Computed values

Fe2Ni [#164], biaxial ε_∥ = -2%, (0001) plane
functional: PBE
remark: doubtful: the average over energy may be far from the value at the Fermi level itself, and can even change the other way
density of states within about 0.2 eV of the Fermi energy: 0.966 states/eV per atom
spin polarisation in the vicinity of the Fermi level: -39.06 %